With HSEsol, we obtain for Mg6Cd2InSe9 (P1, triclinic) a volume of 27 Å³ per atom.